DFT results

Compound & Space group & Method & Enthalpy of formation [eV per atom] \\
\hline
Co2 Ga3 La3 & Cmcm, No. 63 & DFT (r2SCAN) & -0.41 \\